Calculated properties

compound; space group; system; method; result
RuIr₃; C2/m; Au(Ir) (site 3 of 3), 1 out of 24; HSE; density of states within about 0.4 eV of the Fermi level 0.674 states/eV per atom
ZnReF₆; R3̄; -; r²SCAN; largest spin moment on one atom 1.787 μB